4H-SiC slab with SiO2-covered polar surfaces, C atom (bonded to 3 Si at 1.85 to 1.86 Å; 2.3 Å from the defect's centre; 3.9 Å into the 4H-SiC from the interface at the Si face (0001) of 4H-SiC) at a Si vacancy with added 2 H (charge 0; 3.0 Å into the 4H-SiC from the interface at the Si face (0001) of 4H-SiC) in a stack by HSE06 (remark: one small model of the interface) → net charge on C from ground-state IAO population analysis -0.84 e